ZnIn₂Te₃S [P1]; r2SCAN+rVV10 and r2SCAN (remark: signs depend on the cell's orientation); piezoelectric strain coefficient d21 -2.3 pC/N; piezoelectric strain coefficient d22 3.0 pC/N; piezoelectric strain coefficient d23 -0.6 pC/N; piezoelectric strain coefficient d24 -4.4 pC/N; piezoelectric strain coefficient d25 7.0 pC/N; piezoelectric strain coefficient d26 0.0 pC/N
BaAlSiH [P3m1]; DFT (r2SCAN) (remark: signs depend on the cell's orientation); piezoelectric strain coefficient d15 3.2 pC/N; piezoelectric strain coefficient d22 1.5 pC/N; piezoelectric strain coefficient d31 -1.1 pC/N; piezoelectric strain coefficient d33 -3.2 pC/N
ordered MgTe₀.₈Se₀.₂ [P3m1]; r2SCAN+rVV10 and r2SCAN (remark: signs depend on the cell's orientation); piezoelectric strain coefficient d15 10.1 pC/N; piezoelectric strain coefficient d22 -1.5 pC/N; piezoelectric strain coefficient d31 4.2 pC/N; piezoelectric strain coefficient d33 -8.9 pC/N
WO₂(TeO₃) [Cc]; DFT (r2SCAN) (remark: signs depend on the cell's orientation); piezoelectric strain coefficient d31 8.9 pC/N; piezoelectric strain coefficient d32 -2.5 pC/N; piezoelectric strain coefficient d33 17.0 pC/N; piezoelectric strain coefficient d35 11.2 pC/N
MgFeV(P2O7)2 [P1]; r2SCAN+U and HSE06 (remark: signs depend on the cell's orientation); piezoelectric strain coefficient d11 -0.6 pC/N; piezoelectric strain coefficient d12 -0.6 pC/N; piezoelectric strain coefficient d13 0.8 pC/N; piezoelectric strain coefficient d14 2.2 pC/N; piezoelectric strain coefficient d15 0.1 pC/N; piezoelectric strain coefficient d16 -0.5 pC/N
Li₂ZnGe [F4̄3m]; DFT (r2SCAN) (remark: signs depend on the cell's orientation); piezoelectric strain coefficient d14 -13.2 pC/N
Eu₃GaO₆ [Cmc2₁]; r2SCAN and HSE06 (remark: signs depend on the cell's orientation); piezoelectric strain coefficient d15 1.0 pC/N; piezoelectric strain coefficient d24 3.2 pC/N; piezoelectric strain coefficient d31 -0.8 pC/N; piezoelectric strain coefficient d32 -1.2 pC/N; piezoelectric strain coefficient d33 0.9 pC/N
Ag₂AlAsS₄ [P1]; DFT (r2SCAN) (remark: signs depend on the cell's orientation); piezoelectric strain coefficient d11 17.2 pC/N; piezoelectric strain coefficient d12 7.2 pC/N; piezoelectric strain coefficient d13 -8.2 pC/N; piezoelectric strain coefficient d14 5.7 pC/N; piezoelectric strain coefficient d15 -9.0 pC/N; piezoelectric strain coefficient d16 8.7 pC/N
ordered Ga₀.₂₅Al₀.₇₅N [P4̄3m]; DFT (r2SCAN) (remark: signs depend on the cell's orientation); piezoelectric strain coefficient d14 2.5 pC/N
Sr₃Ga₃Ge₂NbO₁₄ [P321]; DFT (r2SCAN) (remark: signs depend on the cell's orientation); piezoelectric strain coefficient d11 -4.5 pC/N; piezoelectric strain coefficient d14 -0.9 pC/N
gadolinium chromate(V) (GdCrO₄) [I4₁22]; r2SCAN+U and HSE06 (remark: signs depend on the cell's orientation); piezoelectric strain coefficient d14 -3.2 pC/N
Cu₂HgSiSeS₃ [Cm]; DFT (r2SCAN) (remark: signs depend on the cell's orientation); piezoelectric strain coefficient d11 -0.1 pC/N; piezoelectric strain coefficient d12 0.0 pC/N; piezoelectric strain coefficient d13 -0.2 pC/N; piezoelectric strain coefficient d15 13.2 pC/N; piezoelectric strain coefficient d24 -16.4 pC/N; piezoelectric strain coefficient d26 -0.3 pC/N
AgCuGa2Te2Se2 [C2]; r2SCAN+rVV10 and r2SCAN (remark: signs depend on the cell's orientation); piezoelectric strain coefficient d14 0.0 pC/N; piezoelectric strain coefficient d16 1.8 pC/N; piezoelectric strain coefficient d21 -1.2 pC/N; piezoelectric strain coefficient d22 0.4 pC/N; piezoelectric strain coefficient d23 0.7 pC/N; piezoelectric strain coefficient d25 1.0 pC/N
manganese(II) titanate-II; r2SCAN+U and HSE06 (remark: signs depend on the cell's orientation); piezoelectric strain coefficient d15 38.9 pC/N; piezoelectric strain coefficient d22 10.4 pC/N; piezoelectric strain coefficient d31 -0.9 pC/N; piezoelectric strain coefficient d33 13.8 pC/N
Li₂TaNbO₆ [R3]; DFT (r2SCAN) (remark: signs depend on the cell's orientation); piezoelectric strain coefficient d11 -0.5 pC/N; piezoelectric strain coefficient d14 0.6 pC/N; piezoelectric strain coefficient d15 48.3 pC/N; piezoelectric strain coefficient d22 15.9 pC/N; piezoelectric strain coefficient d31 -1.0 pC/N; piezoelectric strain coefficient d33 7.4 pC/N
BaBe(PO₄)F [Cc]; DFT (r2SCAN) (remark: signs depend on the cell's orientation); piezoelectric strain coefficient d11 4.0 pC/N; piezoelectric strain coefficient d12 2.1 pC/N; piezoelectric strain coefficient d13 -0.4 pC/N; piezoelectric strain coefficient d15 -1.0 pC/N; piezoelectric strain coefficient d24 1.2 pC/N; piezoelectric strain coefficient d26 5.4 pC/N
SrO₃ [Aea2]; DFT (r2SCAN) (remark: signs depend on the cell's orientation); piezoelectric strain coefficient d15 16.2 pC/N; piezoelectric strain coefficient d24 17.3 pC/N; piezoelectric strain coefficient d31 0.9 pC/N; piezoelectric strain coefficient d32 12.4 pC/N; piezoelectric strain coefficient d33 -16.6 pC/N
Sr₃YCr₂O₈ [P1]; r2SCAN+U and HSE06 (remark: signs depend on the cell's orientation); piezoelectric strain coefficient d11 -2.9 pC/N; piezoelectric strain coefficient d12 0.4 pC/N; piezoelectric strain coefficient d13 0.1 pC/N; piezoelectric strain coefficient d14 0.2 pC/N; piezoelectric strain coefficient d15 3.8 pC/N; piezoelectric strain coefficient d16 -0.3 pC/N
AgCu₂VSe₄ [P4̄2m]; DFT (r2SCAN) (remark: signs depend on the cell's orientation); piezoelectric strain coefficient d14 -9.3 pC/N; piezoelectric strain coefficient d36 -7.0 pC/N
metanatrolite (Na2Al2Si3O10) [C2]; DFT (r2SCAN) (remark: signs depend on the cell's orientation); piezoelectric strain coefficient d34 -0.2 pC/N; piezoelectric strain coefficient d36 3.0 pC/N
Ag₂GaBO₄ [I4̄]; DFT (r2SCAN) (remark: signs depend on the cell's orientation); piezoelectric strain coefficient d14 6.4 pC/N; piezoelectric strain coefficient d15 -3.7 pC/N; piezoelectric strain coefficient d31 -6.2 pC/N; piezoelectric strain coefficient d36 3.0 pC/N
Fe₃(SO₄)₂(OH)₅·2H₂O [P1]; r2SCAN+U+rVV10 and HSE06 (remark: signs depend on the cell's orientation); piezoelectric strain coefficient d31 0.9 pC/N; piezoelectric strain coefficient d32 0.7 pC/N; piezoelectric strain coefficient d33 3.4 pC/N; piezoelectric strain coefficient d34 1.2 pC/N; piezoelectric strain coefficient d35 7.5 pC/N; piezoelectric strain coefficient d36 1.0 pC/N
molybdic oxide (MoO₃) [R3c]; DFT (r2SCAN) (remark: signs depend on the cell's orientation); piezoelectric strain coefficient d15 -326 pC/N; piezoelectric strain coefficient d22 -78.7 pC/N; piezoelectric strain coefficient d31 -2.0 pC/N; piezoelectric strain coefficient d33 -7.5 pC/N
InSe₃ [P1]; r2SCAN+rVV10 and r2SCAN (remark: signs depend on the cell's orientation); piezoelectric strain coefficient d31 2.7 pC/N; piezoelectric strain coefficient d32 0.8 pC/N; piezoelectric strain coefficient d33 -5.1 pC/N; piezoelectric strain coefficient d34 -66.1 pC/N; piezoelectric strain coefficient d35 -6.2 pC/N; piezoelectric strain coefficient d36 2.5 pC/N
CaLa₄Si₃O₁₃ [P6₃]; DFT (r2SCAN) (remark: signs depend on the cell's orientation); piezoelectric strain coefficient d14 -11.7 pC/N; piezoelectric strain coefficient d15 -2.0 pC/N; piezoelectric strain coefficient d31 -0.8 pC/N; piezoelectric strain coefficient d33 -0.9 pC/N
ZnAl₂Se₂S₂ [C2]; DFT (r2SCAN) (remark: signs depend on the cell's orientation); piezoelectric strain coefficient d34 -2.1 pC/N; piezoelectric strain coefficient d36 0.1 pC/N
InAlCrF₆ [C2]; r2SCAN+U and HSE06 (remark: signs depend on the cell's orientation); piezoelectric strain coefficient d14 2.3 pC/N; piezoelectric strain coefficient d16 11.0 pC/N; piezoelectric strain coefficient d21 5.2 pC/N; piezoelectric strain coefficient d22 -3.0 pC/N; piezoelectric strain coefficient d23 5.2 pC/N; piezoelectric strain coefficient d25 0.0 pC/N
CASN (CaAlSiN₃) [P2₁]; DFT (r2SCAN) (remark: signs depend on the cell's orientation); piezoelectric strain coefficient d14 1.5 pC/N; piezoelectric strain coefficient d16 1.7 pC/N; piezoelectric strain coefficient d21 0.9 pC/N; piezoelectric strain coefficient d22 -1.6 pC/N; piezoelectric strain coefficient d23 1.3 pC/N; piezoelectric strain coefficient d25 0.0 pC/N
half-Heusler NbRhSn; DFT (r2SCAN) (remark: signs depend on the cell's orientation); piezoelectric strain coefficient d14 -11.8 pC/N
ZrVSi₂O₇ [C2]; r2SCAN+U and HSE06 (remark: signs depend on the cell's orientation); piezoelectric strain coefficient d34 2.2 pC/N; piezoelectric strain coefficient d36 -1.1 pC/N
MgCd2ZnSe4 [I-4]; r2SCAN+rVV10 and r2SCAN (remark: signs depend on the cell's orientation); piezoelectric strain coefficient d14 -7.9 pC/N; piezoelectric strain coefficient d15 0.6 pC/N; piezoelectric strain coefficient d31 0.3 pC/N; piezoelectric strain coefficient d36 -7.3 pC/N
EuHgSnS4 [Ama2]; PBEsol+U (remark: signs depend on the cell's orientation); piezoelectric strain coefficient d15 -3.1 pC/N; piezoelectric strain coefficient d24 -9.5 pC/N; piezoelectric strain coefficient d31 2.6 pC/N; piezoelectric strain coefficient d32 -7.8 pC/N; piezoelectric strain coefficient d33 0.5 pC/N